Calculated properties

GGA-PBE predicts that the B_C defect (next to 1 Nb, 2 Ta and 3 Ti) in titanium niobium tantalum carbide (Ti₂NbTa₂C₅) in C2/m (10% B) has a lattice constant a of 10.41 angstrom, a b lattice parameter of 3.144 angstrom, a unit-cell parameter c of 7.682 angstrom, an average nearest-neighbor distance at the 6-coordinate dopant site of 2.239 angstrom and a volume change per atom of 0.887 %.
GGA-PBE predicts that aluminum hafnium zirconium carbide (Al₄HfZrC₅) in R3m has a lattice constant a of 3.341 angstrom and a unit-cell parameter c of 41.05 angstrom.
PBE+D3(BJ) predicts that Bi2Sb2SeTe5 in Cm has a lattice constant a of 20.05 angstrom, a b lattice parameter of 4.286 angstrom, a unit-cell parameter c of 7.416 angstrom, a ρ_calc of 7.238 g/cm^3, a mean nearest-neighbour (NN) spacing of 3.037 angstrom and a conventional unit cell angle β of 97.06 deg.
r²SCAN gives S substituting for Sb (next to 4 Al) in GaAl4Sb5 in Cm (1 in 15) a lattice constant a of 7.489 angstrom, a b lattice parameter of 21.64 angstrom, a unit-cell parameter c of 4.365 angstrom, an average nearest-neighbor distance at the 4-coordinate dopant site of 2.504 angstrom and a volume change per atom of -1.689 %.